Computed values

Sn2MoS3Te3 (space group P3m1, trigonal)
functional: rVV10
computed band gap: 0.0 eV

potassium zinc phosphide (KZnP) (space group P6_3/mmc, hexagonal)
functional: HSE06
computed band gap: 1.7 eV

Bi2OSe2 (space group Cmc2_1, orthorhombic), same cell size and shape as Bi2OS2
functional: revTPSS
computed band gap: 1.1 eV

yttrium indium gallium nitride (YIn3GaN5) (space group R3m, rhombohedral), same cell size and shape as ScIn3GaN5
functional: evGW0@r²SCAN
computed band gap: 1.0 eV

Hf2ZrS2Se4 (space group C2/m, monoclinic), -1% (001) biaxial strain
functional: optB88-vdW
computed band gap: 0.5 eV

Cd2Hg3Te5 (space group R3m), -1% biaxial strain in the (0001) plane
functional: HISS
computed band gap: 0.8 eV

RbNaBr2 (space group R-3m)
functional: r²SCAN
computed band gap: 4.8 eV

strontium gold silicide (SrAuSi) (space group Pmma, orthorhombic)
functional: HSE06
computed band gap: 0.0 eV

Pd3Se2 (space group R32), at 5 GPa
functional: HSEsol
computed band gap: 0.0 eV

BaSr3Hg4In4 intermetallic (space group Pm, monoclinic)
functional: BEEF-vdW
computed band gap: 0.0 eV

Cs2Rb2BeAsP (space group R3m), +2.25% biaxial strain in the (0001) plane, other dimensions held
functional: DD-r²SCANH
computed band gap: 2.0 eV

Sn2Ge3S2Se3 (space group R3m, rhombohedral)
functional: r²SCAN+rVV10
computed band gap: 0.1 eV

W2CrSi2C5 (space group P3m1)
functional: PBEsol+DMFT
computed band gap: 0.0 eV

SnGe (space group F-43m), +4.5% biaxial strain in the (001) plane, other dimensions held
functional: HSE06
remark: doubtful
computed band gap: 0.3 eV

CeZrPd2Sb2 (space group C2/m), +3% uniaxial strain along [11-20], other dimensions held
functional: r²SCAN
computed band gap: 0.0 eV

potassium sodium copper selenide (KNaCu2Se2) (space group P-3m1, trigonal), -1% (0001) biaxial strain
functional: HSE06
computed band gap: 1.2 eV

K2NaH2F (space group Cm, monoclinic), ε_biax = +2.4% in the (001) plane, all other strains zero
functional: GW (G₀W₀@r²SCAN)
computed band gap: 6.0 eV

3R-tungsten disulfide, -2.4% (0001) biaxial strain
functional: r²SCAN+D3(BJ)
computed band gap: 1.2 eV
measured: unstrained WS2 (3R, R3m): optical gap = 2.07 eV

MgCdGe2As4 (space group I-4, tetragonal)
functional: r²SCAN0
computed band gap: 1.9 eV

KAu (space group Fm-3m)
functional: MN15-L
computed band gap: 2.1 eV

Li2H4O2BrI (space group Pmm2, orthorhombic), ε_[001] = +1%, uniaxial
functional: r²SCAN
computed band gap: 4.4 eV

ZrV2Mo3 intermetallic (space group Cmmm, orthorhombic)
functional: HSE06
computed band gap: 0.0 eV

In2GeS (space group I-42d, tetragonal)
functional: HISS+SOC
computed band gap: 1.0 eV

VClBr3 (space group Pmn2_1, orthorhombic)
functional: sX-LDA
computed band gap: 1.9 eV